Calculated properties

With PBEsol+U, we obtain for MgNiO2 (R-3m) a net magnetic moment μ of 0.5 Bohr magnetons per atom.